{"formula": "Sr3MnTiO7", "sg": "I4mm, #107", "xc": "r2SCAN+U", "E_form [eV atom⁻¹]": -3.03}
{"formula": "NaTa3O8", "sg": "Ibam, #72", "xc": "r²SCAN", "remark": "without LO-TO splitting", "highest phonon wavenumber at q = 0 (without LO–TO splitting) [cm^-1]": 872}
{"formula": "CaZn2AlSi", "sg": "Imm2, #44", "xc": "r²SCAN", "median phonon energy weighted by contribution to the resistivity at 77 K [meV]": 14}
{"formula": "AgInAl4Se8", "sg": "C2, #5", "xc": "r2SCAN+rVV10 and r2SCAN", "vibrational frequency with the highest IR intensity [cm^-1]": 294, "intensity of the strongest IR band [km/mol]": 782, "total IR intensity [km/mol]": 4066, "maximum polar-mode LO frequency ω_LO [cm^-1]": 419}